Q: What does r2SCAN meta-GGA give for tetragonal CaIrZnGe2 [#119]?
A: The atomic volume is 18.2 A^3/atom.

Q: What does r2SCAN meta-GGA give for WPd6Cu [P4/mmm]?
A: The formation energy from the elements is -0.09 eV atom⁻¹.

Task: estimate the r2SCAN+rVV10 result for C16H14BrCuN2O [P-1].
Answer: mean Bader effective charge QB of N -1.32 e, mean Bader effective charge QB of H 0.06 e, mean Bader effective charge QB of Cu 0.66 e, mean Bader effective charge QB of C 0.18 e, mean Bader effective charge QB of O -1.21 e and mean Bader effective charge QB of Br -0.57 e

Q: What does r2SCAN meta-GGA give for cubic ZrNiPtZn [#216]?
A: The real part of the dielectric function at 633 nm is 1.6 and the dielectric loss factor ε″ at 633 nm wavelength is 10.

Q: What does r2SCAN+U give for rhombohedral RbLi2PuCl6 [#148]?
A: The electric field gradient (EFG) Vzz at rubidium nuclei is -4.07 ×10²¹ V/m², the asymmetry parameter η of the Rb EFG tensor is 0.01, the Rb NQCC (absolute value) is 13.1 MHz, the highest-frequency Rb NQR line is 6.57 MHz, the electric field gradient (EFG) Vzz at lithium nuclei is 0.008 ×10²¹ V/m² and the asymmetry parameter η of the Li EFG tensor is 0.16.

Task: estimate the r2SCAN meta-GGA result for tetragonal Ti2CoNi [#123].
Answer: plasma energy ħω_p 3.67 eV, root mean square (RMS) electron velocity on the Fermi surface 2.97 ×10⁵ m/s, ρ·λ 11.6 ×10⁻¹⁶ Ω m², lowest free-carrier plasma energy 3.15 eV, maximum plasma frequency 4.53 eV and ρλ along the most favorable axis 7.61 ×10⁻¹⁶ Ω m²

Q: What does r2SCAN meta-GGA give for BaAu5 [P6/mmm]?
A: The mean Ba Bader volume is 25.3 Å³ and the mean Au Bader volume is 21.6 Å³.

Q: What does r2SCAN meta-GGA give for monoclinic RhF3 [#15]?
A: The E_hull is 100 meV/atom, the atomization energy per atom is 3.73 eV atom⁻¹ and the mass density is 4.99 g/cc.

Task: estimate the r2SCAN meta-GGA result for tetragonal Sc2MnAg [#123].
Answer: spectral width of the indefinite-permittivity range 0.00 eV and interband ε2 averaged over 800–2500 nm 17

Task: estimate the r2SCAN meta-GGA result for rhombohedral RbIO3 [#160].
Answer: formation energy from the elements -1.01 eV atom⁻¹

Task: estimate the r2SCAN meta-GGA result for monoclinic PdAgAu4 [#12].
Answer: ratio of absorption cross-section to particle volume for a small sphere suspended in water at wavelengths of 400 to 700 nm 26 μm²/μm³ and ratio of absorption cross-section to particle volume for a small sphere suspended in water at wavelengths of 700 to 1350 nm 4.3 μm²/μm³

Task: estimate the r2SCAN meta-GGA result for RbCo2As2 [I4/mmm].
Answer: Co-3d N(EF) per eV per Co atom 0.51, As-4s N(EF) per eV per As atom 0.006 and As-4p N(EF) per eV per As atom 0.30

Task: estimate the r2SCAN meta-GGA result for cubic CdCr4Se8 [#216].
Answer: local magnetic moment on Cr 2.83 Bohr magnetons

Q: What does r2SCAN meta-GGA give for ZrCrPt6 [P4/mmm]?
A: The plasma energy ħω_p is 3.37 eV, the root mean square (RMS) electron velocity on the Fermi surface is 2.81 ×10⁵ m/s, the ρ·λ is 14.0 ×10⁻¹⁶ Ω m², the lowest free-carrier plasma energy is 2.23 eV, the maximum plasma frequency is 3.81 eV and the ρλ along the most favorable axis is 10.9 ×10⁻¹⁶ Ω m².

Task: estimate the r2SCAN meta-GGA result for Zn4MnTe5 [Cm].
Answer: mean-field ordering temperature 132 K and Curie-Weiss temperature θCW -141 K

Q: What does r2SCAN meta-GGA give for Nb2W [I4/mmm]?
A: The spectral width of the indefinite-permittivity range is 0.00 eV and the interband ε2 averaged over 800–2500 nm is 32.

Task: estimate the r2SCAN+rVV10 shifted to the HSE06 gap result for monoclinic C14H9BrO3S [#4].
Answer: n (E ∥ a, λ = 589 nm) 1.72, real part of the refractive index for E ∥ b at 589 nm 2.01 and refractive index n for 589 nm light polarised normal to (001) 2.87

Q: What does r2SCAN meta-GGA give for orthorhombic NbV6W [#38]?
A: The net magnetization is 0.00 μB/atom.

Task: estimate the r2SCAN shifted to the HSE06 gap result for Cs2Na2IrO4 [C2/m].
Answer: refractive index extrapolated to infinite wavelength 1.97, high-frequency dielectric constant ε∞ 3.88, 589 nm refractive index 2.08, optical anisotropy Δn in the long-wavelength limit 0.132, refractive-index anisotropy at 589 nm 0.157 and direct-transition absorption onset at α = 1 × 10⁴ cm⁻¹ 2.25 eV

Q: What does r2SCAN meta-GGA give for La2Ni3IrSb4 [P-4m2]?
A: The interband ε2 averaged over 800–2500 nm is 31.

Q: What does r2SCAN meta-GGA give for ScMnGe [P-62m]?
A: The atomic volume is 17.3 A^3/atom.

Task: estimate the r2SCAN meta-GGA result for tetragonal YSc4Mg [#123].
Answer: μ_0M_s 0.058 T and electron spin polarisation at εF -18 %

Q: What does r2SCAN + SOC give for monoclinic C7H6F2 [#14]?
A: The r2SCAN band gap with spin-orbit coupling is 4.56 eV.

Q: What does r2SCAN meta-GGA give for rhombohedral Hf3VFe8 [#160]?
A: The N(EF) is 0.68 per eV per atom.